(100)-oriented PdZn3 surface (I4/mmm, #139), film 5.5 angstroms in thickness; r²SCAN; E_surf: 1.42 J m-2
FeCo5Ni2 (I4/mmm), (100) surface, 5.2 Å film; r²SCAN; E_surf: 2.44 J m-2
(010)-oriented Cu2NiSn4 surface (C2/m, #12), film 8.2 angstroms in thickness; MACE-MPA-0 (machine-learned potential); E_surf: 0.70 J m-2
La3Rh2PtSn3 (P-62m); SevenNet-0 (machine-learned potential); lowest Γ-point phonon frequency excluding acoustic modes (imaginary reported as negative): 54.80 1/cm
(10-11)-oriented Ge2Mn3 surface (R-3m, #166), film 12.6 angstroms in thickness; r²SCAN; calculated E_g: 0.00 eV
Hf2TiSi2 (P4/mbm); PET-OMat-S (machine-learned potential); bulk elastic modulus: 147 GPa
V3CrSnTe8 (R3m), neutral Te vacancy (next to 1 Sn and 3 V), 26-atom cell; PBEsol; highest spin magnetic moment among all atomic sites: 3.066 μ_B
RuIrCu2Al8 (P422), neutral Ir vacancy, 48-atom cell; PBEsol; D(E) averaged from about 0.4 eV below to about 0.4 eV above E_F: 0.432 states/eV per atom
(110)-oriented GaMnRh2 surface (Fm-3m, #225), film 6.3 angstroms in thickness; HISS; calculated E_g: 0.00 eV
CuNiPd4Sn2 (Pmmm, #47); r²SCAN; enthalpy of formation: -0.34 eV/atom
CoFeGaSi (F-43m, #216), neutral gallium antisite on the iron site (Ga_Fe), 32-atom supercell, elemental reference states; MS1 (remark: doubtful: it includes the strain energy of another functional's geometry); ΔE_f: 2.79 eV
Al3IrMg2 (R-3m, #166), neutral iridium vacancy (V_Ir), 24 atoms per supercell; rev-vdW-DF2; D(E) averaged from about 0.4 eV below to about 0.4 eV above E_F: 0.333 states/eV per atom